DFT results

compound & space group & theory & remark & formation energy [eV/atom] \\
\hline
monoclinic Sn$_{3}$Cd$_{4}$GeAs$_{8}$ & C2 & vdW-DF-cx & doubtful: it includes the strain energy of another functional's geometry & -0.1 \\